Simulation summary

Al3InAs4 [Pm, monoclinic] by GW (G0W0 from PBE) → computed VBM–CBM gap 1.8 eV
Pb2ZrTiO6 [R3m], -0.8% biaxial strain in the (0001) plane by PBEsol → unit cell dimension a 5.661 angstrom, c-axis lattice parameter 14.26 angstrom, ρ_calc 8.174 g/cm3, nearest-neighbor distance averaged over all atoms 2.055 angstrom, shortest center-to-vertex distance in the O coordination polyhedron 1.889 angstrom, first-shell O bond distance (max.) 2.050 angstrom
Cd2SSe, 2D sheet by PBEsol → minimum optical phonon frequency ω_min at the Γ point (imaginary modes negative) 54.17 cm⁻¹
B2 LuAu [Pm-3m] by PBEsol → ρ_calc 14.66 g/cm3, nearest-neighbor distance averaged over all atoms 3.013 angstrom, unit cell dimension a 3.479 angstrom, average distance from the Lu site to its 8 nearest neighbors 3.013 angstrom; vs experiment: a = 3.495 Å (CsCl type, 298 K)
TiMoN2 [Pmm2] by PBEsol → ΔEf -1.3 eV per atom
TaNbSe2S2I4, sheet, +3% uniaxial strain in its plane, at right angles to a shortest lattice vector by PBEsol → unit cell dimension a 7.244 angstrom, cell parameter along the b axis 11.74 angstrom, nearest-neighbor distance averaged over all atoms 2.543 angstrom, thickness between the outermost atoms 4.359 angstrom, shortest center-to-vertex distance in the Nb coordination polyhedron 2.476 angstrom, first-shell Nb bond distance (max.) 2.977 angstrom
bcc Mg by EAM (force field) → ΔE vs. HCP 17.62 meV/atom
MoWSeSTe2 [P3m1, trigonal], biaxial ε∥ = +1.5%, (0001) plane by HSE06@PBE → computed minimum direct band gap 1.118 eV
LaBiAl2O6 [P4/nbm] by PBE+D3 (remark: doubtful: it includes the strain energy of another functional's geometry) → relative energy E_rel (reference: I-42m ordering) 3.355 meV/atom
TiSSe [R3m, rhombohedral] by LDA (VWN) → computed VBM–CBM gap 0.0 eV
SnSiO4 [Cmmm, orthorhombic], biaxial ε∥ = -1.2%, (010) plane by RPBE → elastic strain energy 6.298 meV/atom, direction-averaged in-plane stress σip (positive for tension) -8.239 GPa
Bi3SbS6, sheet by LAK (remark: doubtful: it includes the strain energy of another functional's geometry) → ΔEf -0.3 eV per atom
Al3GaAs4 [Pm, monoclinic] by GFN1-xTB (tight binding) → energy relative to the Cm ordering with 42% unlike pairs 0.350 meV/atom
CuS2 [Pnnm, orthorhombic], under uniaxial strain of +1.5% in the [100] direction, other dimensions fixed by PBE → nearest-neighbor distance averaged over all atoms 2.180 angstrom, shortest center-to-vertex distance in the S coordination polyhedron 2.038 angstrom, first-shell S bond distance (max.) 2.038 angstrom
AgMgPO4 [Cmcm, orthorhombic] by MACE-MPA-0+D3(BJ) (machine-learned potential) → arithmetic mean of the Voigt and Reuss shear moduli 37.84 GPa, Young's modulus (Voigt–Reuss–Hill average) 102.1 GPa, νH 0.349, isotropic aggregate VP 5.865 km/s, speed of sound (shear waves, polycrystal) 2.822 km/s, elastic-constant Debye temperature TD 420.4 K
AlBaSiH [P3m1, trigonal] by PET-OMat-S (machine-learned potential) (remark: without LO-TO splitting) → maximum zone-center phonon frequency (no LO-TO splitting) 1258 cm⁻¹
Pb2Si4CGe5 [P3m1] by PBE → atomic volume 23 Å3/atom
SiCu3 [Pm-3m, cubic], same cell size and shape as PtCu3 by LDA → DOS near EF (about ±0.2 eV) 0.288 states/eV per atom
MoV3Ti2N6 [P3m1, trigonal], pressure: 5 GPa by PBEsol → DOS near EF (about ±0.4 eV) 0.671 states/eV per atom
InF, 2D sheet by r²SCAN (remark: doubtful) → hole effective mass (harmonic mean over directions) 0.658 mₑ
SrCaRe2Bi4 [P4mm] by LDA → ΔEf 0.0 eV per atom
Al2ScYO6 [P-3m1, trigonal] by r²SCAN → atomic volume 11 Å3/atom
HfZr2O6 [C2] by PBE → atomic volume 25 Å3/atom
Li2PdIn [F-43m] by r²SCAN+rVV10 (remark: doubtful; without LO-TO splitting) → maximum zone-center phonon frequency (no LO-TO splitting) 378 cm⁻¹